Simulation summary

At the SCAN+rVV10 level, Ta$_3$Nb$_2$Se$_4$ [Cm, no. 8] (remark: doubtful: it includes the strain energy of another functional's geometry) shows an enthalpy of mixing ΔH$_{mix}$ from the I4/m end members Nb$_5$Se$_4$ and Ta$_5$Se$_4$ of 17.86 meV per atom.

According to SCAN+rVV10, TaNb$_4$Se$_4$ [I4/m, no. 87] (remark: doubtful: it includes the strain energy of another functional's geometry) has an enthalpy of mixing ΔH$_{mix}$ from the I4/m end members Nb$_5$Se$_4$ and Ta$_5$Se$_4$ of -25.76 meV per atom.